DFT results

With DFT-HSE06, we obtain for a pair made of substitutional yttrium on the titanium site and substitutional magnesium on the titanium site in anatase (TiO₂) (remark: the host may rearrange around Mg_Ti–Y_Ti(+1); a lower state of Mg_Ti–Y_Ti(+1) may be missing) a M_tot (q = +1) of 2 μB.
With r2SCAN with HSE06 band edges, we obtain for substitutional zirconium on the lanthanum site in AgLa₃O₆ (space group P2/m) (site 2n at 0.39 0.5 0.23, in equilibrium with the phases into which the crystal would decompose) (remark: further charges may be stable) a formation energy (E_F = E_g/2) of 0.98 eV.
Calculations on CuC5N2H5I (space group P-1) with r2SCAN+rVV10 yield an exfoliation energy (E_exf) of 14.1 meV Å⁻², an E_exf of 27 meV/atom, a monolayer ionization energy of 4.38 eV and a depth of the monolayer conduction band minimum below the vacuum level of 3.81 eV.
With DFT-r2SCAN, we obtain for the (101) surface of CdGeN2 (space group I-42d) (ending in half a plane of N over Cd, from the bulk band edges) an EA of 3.97 eV.
With PBE0, we obtain for a pair made of an oxygen vacancy and substitutional calcium on the aluminum site in α-Al₂O₃ an ε(+2/+1) − E_v of 0.77 eV, an ε(+1/0) − E_v of 4.40 eV and an ε(0/-1) − E_v of 5.33 eV.
Calculations on the RhSr₂SbO₆(010) surface (space group P2₁/c) (terminated by 2 O over Sr, from the bulk band edges) with DFT-HSE06 yield an IP of 6.15 eV.
With r2SCAN with HSE06 band edges, we obtain for the lithium interstitial in orthorhombic-I HfO₂ (in the growth that favours it most) a formation energy (charge +1, Fermi level at VBM) of -2.81 eV.
Calculations on the (11-1) surface of Mg3ZnO4 (space group Cm) (ending in Mg2O2 over MgZnO2, from the bulk band edges) with DFT-HSE06 yield an EA of 1.98 eV.